Simulation summary

NaHf2SnB3 (space group P-6m2, #187) by r2SCAN → elongation of the equilibrium shape 1, share of the equilibrium shape on its main form of face 72 %
Ag2MoO4 (space group Fd-3m), (210) surface by r2SCAN → surface energy 0.48 J/m2
Ti4CuAu3 (space group Pmm2, #25) by r2SCAN → computed band gap 0.00 eV
RhTlInPb (space group C222_1, #20) by r2SCAN → bulk modulus 53 GPa
Ba5La3Sb6 (space group P2_1, #4) by r2SCAN+rVV10 → density 5.84 g/cm³, energy above competing phases 30 meV/atom, cohesive energy 4.26 eV/atom, states at Fermi level 0.64 per eV per atom
In7AsP6 (space group Cmc2_1, #36) by r2SCAN+rVV10 → energy of formation -0.35 eV/atom
AcP (space group R-3m, #166) by r2SCAN → volume 31.5 Å³/atom
NbV7S14 (space group P-3, #147), (12-32) surface plane by r2SCAN → work function 5.34 eV
SrMn4(PO4)6 (space group R-3, #148) by HSE06 → strongest infrared line in HSE06 965 cm⁻¹, strength of the strongest infrared line in HSE06 13900 km/mol per formula unit, strength per volume of all the infrared lines in HSE06 124.19 km/mol per Å³, share of the strongest infrared line in the strength of all, in HSE06 27 %, highest vibration at Γ, without the longitudinal shift, in HSE06 1220 cm⁻¹
CuVO4 (space group Imma, #74) by r2SCAN+U → net moment 0.00 μB/atom
CeSc2In9(BO3)12 (space group P-3, #147) by r2SCAN → density 5.12 g/cm³, energy above competing phases 2 meV/atom, cohesive energy 6.04 eV/atom
Yb4Os7Ge6 (space group Im-3m, #229) by r2SCAN → largest atomic moment 0.42 μB, magnetisation 0.00 T, size of the spin polarisation at Fermi level 0.00 %, lead of parallel spins over the best other order -19 meV per magnetic atom
Cd2Sb4SiBr8 (space group P3m1, #156) by r2SCAN+rVV10 → net moment 0.00 μB/atom
KNiIO6 (space group P312, #149) by r2SCAN+U → density 4.13 g/cm³, energy above competing phases 13 meV/atom
LiMg3Ti7SiO16 (space group P1) by r2SCAN+U → energy of formation -3.07 eV/atom
NaBC7 (space group P1) by r2SCAN → energy of formation -0.08 eV/atom